Simulation summary

At the HSE06 on r2SCAN geometries level, the O atom (of those within 4 Å) whose 1s level changes most at an O vacancy holding one H (charge -1; with two electrons trapped on metals) in gallium zinc oxide (amorphous, 5 Ga per 1 Zn) (remark: such values missed their lab check; a learned potential made the glass; most sites are probably less stable than at charge +1) shows a size of the quadrupole coupling C_Q of ¹⁷O (mean over 6 sites) of 4.64 MHz, a size of the quadrupole coupling C_Q of ¹⁷O (lowest of 6 sites) of 2.17 MHz, a size of the quadrupole coupling C_Q of ¹⁷O (highest of 6 sites) of 5.99 MHz and a scatter (1σ) of the size of the quadrupole coupling C_Q of ¹⁷O (over 6 sites) of 1.38 MHz.

At the PBE0-D3(BJ)//ωB97X-D3(BJ) level, an intermediate of the gas-phase reaction Ru(cyclo[CHCHCHCHN])(EtCp) + Si(NH2)4 → Ru(EtCp)(NH2) + Si(NH2)3(cyclo[NCHCHCHCH]) (singlet, whose only reacting bonds are the old Si-N and the new Ru-N; second reactant: a molecular model of an amino group; surface modeled: silicon nitride) (remark: not checked against measurements) shows an enthalpy at 298 K relative to the separated reactants of 68.9 kJ/mol.

According to r2SCAN+rVV10, a parallel bilayer of SnSe2 sliding from AbC AbC to AbC BcA stacking (stacking order: bottom → top, anions: uppercase) (remark: not checked against measurements) has an interlayer binding energy (in AbC AbC stacking) of 16.28 meV/Å², a sliding barrier (out of AbC AbC stacking) of 26.77 meV per unit cell, a sliding barrier per area (out of AbC AbC stacking) of 2.123 meV/Å², a sliding barrier (out of AbC BcA stacking) of 8.18 meV per unit cell and a peak interlayer shear stress (out of AbC AbC stacking) of 412 MPa.

At the B2GP-PLYP-D3(BJ)//ωB97X-D3(BJ) level, the gas-phase dissociative ionization e⁻ + SiH(NHMe) → SiH⁺ + NHMe + 2 e⁻ (remark: not checked against measurements) shows a thermochemical threshold energy at 0 K of 12.15 eV.

At the r2SCAN meta-GGA level, a Ga atom (bonded to 5 O; to 4 O without the defect; 3.25 Å from the defect) at an O vacancy (charge 0; the missing O was bonded to 1 Ga and 2 Zn; nearest metals Ga at 1.5 Å, Zn at 1.7 Å, Zn at 1.9 Å, Ga at 2.7 Å and Ga at 2.7 Å) in InGaZnO4 quenched into the amorphous state at 270 K ps⁻¹ (remark: such values missed their lab check; a learned potential made the glass; includes a lasting rearrangement of the glass) shows a quadrupole coupling C_Q of ⁷¹Ga of -17.1 MHz and a field-gradient asymmetry η of 0.72.

At the harmonic transition-state theory on optB88-vdW//rev-vdW-DF2 level, the reaction Ta((CH3)3CN)(N(CH3)2)2N* → Ta((CH3)3CN)(N(CH3)2)N* + N(CH3)2* on N-terminated ε-TaN(10-11) (remark: the same calculation in rev-vdW-DF2 missed its lab check on barriers) shows a log10 of the forward rate constant in s⁻¹ (200 °C) of 6.8, a log10 of the forward rate constant in s⁻¹ (300 °C) of 7.6, a log10 of the forward rate constant in s⁻¹ (400 °C) of 8.1 and a log10 of the backward rate constant in s⁻¹ (300 °C, per site at unit coverages) of 0.4.

At the transition-state theory on optB88-vdW//r2SCAN+rVV10 level, butyl(dimethylamino)dimethylsilane adsorbed on methylated amorphous SiO2 (a model of SiOCH), with 2.8 Si-CH3 and 1.4 OH per nm² (1.45 nm² cell) (remark: not checked against measurements; one patch of a glass that a learned potential made; the slab may have a lower form) shows a Arrhenius activation energy of molecular desorption (250 °C) of 1.23 eV, a log10 of the rate constant of molecular desorption in s⁻¹ (150 °C) of 4.5, a log10 of the rate constant of molecular desorption in s⁻¹ (250 °C) of 7.4, a log10 of the rate constant of molecular desorption in s⁻¹ (350 °C) of 9.2 and a log10 of the rate constant of molecular desorption in s⁻¹ (450 °C) of 10.6.

At the HSE06 hybrid DFT level, a Si dangling bond (backed by two Si and one O) with B in place of the Si near the interface of HfO2/SiO2 on Si(001) (0.6 Å beneath the top (001) surface of Si in contact with SiO2, interface 1) (remark: one site in one model; not checked against measurements) shows a passivation reaction energy (negative if exothermic) exchanging atoms with α-rhombohedral B and Si (Fermi level at mid-gap of Si) of -0.37 eV.